DFT results

r²SCAN+rVV10 predicts that tetrakis(dimethylamido)hafnium adsorbed on F-covered TiN(111) with all sites of the next N plane occupied by F (surface cell area 0.93 nm²) (remark: not checked against measurements) has a molecular adsorption energy (negative if bound) of -0.71 eV.
rev-vdW-DF2//r²SCAN+rVV10 predicts that H2 adsorbed on amorphous WO3 with 4.1 OH per nm² (a model of tungsten's native oxide), carrying the product of O-H* + Ru(dmpd)2 → O-Ru(dmpd)* + Hdmpd (surface cell area 1.46 nm²) (remark: not checked against measurements; one patch of a glass that a learned potential made; the precursor's own reaction is doubtful) has a molecular adsorption energy (negative if bound) of -0.45 eV.
optB88-vdW//r²SCAN+rVV10 predicts that H2 adsorbed on a full inhibitor layer of iodoethane (bound by EtI → C2H5* + I*; 2.6 per nm²) on bare Mo(110) (1.54 nm² cell) (remark: r2SCAN+rVV10 missed its lab check on layers' densities and losses) has a molecular adsorption energy (negative if bound) of -0.08 eV.
rev-vdW-DF2//r²SCAN+rVV10 predicts that tetrakis(dimethylamido)hafnium adsorbed on a full inhibitor layer of aniline (bound by aniline → C6H6N* + ½ H2; 2.7 per nm²) on clean tungsten (110) surface (surface cell area 1.48 nm²) (remark: not checked against measurements) has a molecular adsorption energy (negative if bound) of -0.82 eV.
r²SCAN+rVV10 predicts that tricarbonyl(trimethylenemethane)ruthenium adsorbed on a full inhibitor layer of butanethiol (bound by BuSH → C4H9S* + H*; 0.8 per nm²) on unpassivated a-HfO₂ slab without adsorbates (surface cell area 1.19 nm²) (remark: not checked against measurements; one patch of a glass that a learned potential made) has a molecular adsorption energy (negative if bound) of -1.16 eV.
RPBE//r²SCAN+rVV10 gives H2O adsorbed on a full inhibitor layer of 1,3-dimethylimidazol-2-ylidene (bound by IMe → C5H7N2* + ½ H2; 3.8 per nm²) on clean ruthenium (0001) surface (surface cell area 1.57 nm²) (remark: r2SCAN+rVV10 missed its lab check on layers' densities and losses) a molecular adsorption energy (negative if bound) of -0.06 eV.
ωB97M-V//r²SCAN+rVV10 gives (1,3-cyclohexadiene)(methylcyclopentadienyl)iridium adsorbed on a full inhibitor layer of (dimethylamino)trimethylsilane (bound by SiMe3(NMe2) + H* → SiC3H9* + C2H7N; 2.8 per nm²), less one molecule per cell, on amorphous SiO2 with 4.1 OH per nm² (1.45 nm² cell) (remark: not checked against measurements; one patch of a glass that a learned potential made; the slab has a lower form) a molecular adsorption energy (negative if bound) of -0.81 eV.
rev-vdW-DF2//r²SCAN+rVV10 predicts that tricarbonyl(1,3-cyclohexadiene)ruthenium adsorbed on a full inhibitor layer of butanethiol (bound by BuSH → C4H9S* + ½ H2; 6.1 per nm²) on clean copper (111) surface (surface cell area 1.48 nm²) (remark: not checked against measurements) has a molecular adsorption energy (negative if bound) of -0.34 eV.
rev-vdW-DF2//r²SCAN+rVV10 gives H2 adsorbed on amorphous TiO2 with 4.1 OH per nm², carrying the product of O-H* + RuCp2 → O-Ru(C5H5)* + CpH (1.46 nm² cell) (remark: not checked against measurements; includes a rearrangement of the surface; one patch of a glass that a learned potential made) a molecular adsorption energy (negative if bound) of -0.32 eV.
optB88-vdW//r²SCAN+rVV10 gives MoO2Cl2 adsorbed on a full inhibitor layer of bis(dimethylamino)dimethylsilane (bound by SiMe2(NMe2)2 + H* → SiC4H12N* + C2H7N; 2.0 per nm²) on OH-terminated a-MoO₃ (4.1 OH/nm²) as a model for molybdenum native oxide (surface cell area 1.46 nm²) (remark: not checked against measurements; one patch of a glass that a learned potential made) a molecular adsorption energy (negative if bound) of -0.75 eV.
rev-vdW-DF2//r²SCAN+rVV10 predicts that H2O adsorbed on a full inhibitor layer of (dimethylamino)trimethylsilane (bound by SiMe3(NMe2) + H* → SiC3H9* + C2H7N; 2.8 per nm²) on wurtzite-structure (B4) CoO(0001) with 5.7 bridging OH per nm², standing in for the native oxide of cobalt (surface cell area 1.40 nm²) (remark: r2SCAN+rVV10 missed its lab check on layers' densities and losses; includes a rearrangement of the surface; this method nearly closes the oxide's gap) has a molecular adsorption energy (negative if bound) of -0.46 eV.
ωB97M-V//r²SCAN+rVV10 predicts that (1-ethyl-1,4-cyclohexadiene)(ethylbenzene)ruthenium adsorbed on amorphous Al₂O₃ with a surface F density of 7.2 nm⁻² (surface cell area 1.11 nm²) (remark: not checked against measurements; one patch of a glass that a learned potential made; the slab has a lower form) has a molecular adsorption energy (negative if bound) of -1.53 eV.